* ordered Al₀.₅Ga₀.₅ in P4/mmm, at 4 GPa: MACE-MPA-0 (machine-learned potential) atomic volume 16.4 Å³ per atom
* La₃FeAl₂O₉ in P4/mmm: CHGNet 0.3.0 (machine-learned potential) atomic volume 11.5 Å³ per atom
* Si₅C₃ in Cm: DFT-PBEsol atomic volume 12.3 Å³ per atom
* Mg₂ZnO₃ in P6₃mc: DFT-PBEsol atomic volume 11.9 Å³ per atom